Calculated properties

We ran LDA (VWN) on Zn substituting for Fe (Zn_Fe) (site 2 of 3) in Fe-Co-Pt-Ni compound Fe6Co3PtNi2 [#123] (16.7% Zn) and found that its density of states within about 0.4 eV of the Fermi level is 1.046 states/eV per atom, its spin polarisation near the Fermi level is -64.43 %, its net spin moment of the cell is 19.88 μB and its largest spin moment on one atom is 2.775 μB.
We ran GGA-PBEsol on the (100) surface of Cu2HfS3 [P21/m] (6.0 Å film) and found that its surface energy is 0.33 J/m².
We ran GGA-PBEsol on the palladium germanide Pd3Ge4 [#12] and found that its density of states within about 0.4 eV of the Fermi level is 0.372 states/eV per atom.
We ran r²SCAN+SOC on a (11-20) slab of yttrium carbide Y3C2 [#166] (3.6 Å film) and found that its surface energy is 1.22 J/m².
When the neutral Ga vacancy (V_Ga) in cesium gallium selenide CsGaSe2 [#15] (32-atom cell) is calculated with r²SCAN, the mean outward shift of the defect site's first shell of neighbours is -0.120 Å and the largest shift of a host atom is 0.819 Å.
We ran r²SCAN on a (010) slab of Ba-Cu-Ga compound BaCu2Ga5 [#71] (14.2 Å film) and found that its calculated band gap is 0.00 eV.
When Sc2TiNbGe2 [P-4m2] is calculated with r²SCAN+SOC, the energy of formation is -0.78 eV per atom.
When a (100) slab of Sr-Zn-Al compound SrZn2Al2 [#139] (8.4 Å film) is calculated with GGA-PBEsol (remark: doubtful), the density of states within about 0.2 eV of the Fermi level is 0.468 states/eV per atom.
We ran HISS on the scandium aluminum nitride Sc5AlN6 [#47] and found that its calculated widest gap near the Fermi level is 1.736 eV and its calculated gap between filled and empty levels is 1.736 eV.
When a neutral Al-on-In antisite (site 4 of 5) in In5AlAs6 [Pm] (24-atom cell) is calculated with DD-RSH-CAM, the calculated widest gap near the Fermi level is 0.765 eV and the calculated gap between filled and empty levels is 0.765 eV.
We ran HSE on Sn substituting for Ga (Sn_Ga) (site 2 of 3) in Ba-Pt-Pd-Ga compound Ba2Pt3PdGa4 [#21] (1 in 12) and found that its density of states within about 0.4 eV of the Fermi level is 0.423 states/eV per atom.
When a (110) slab of Pt-Au-Ga compound PtAuGa2 [#26] (9.3 Å film) is calculated with mBEEF, the work function is 4.42 eV.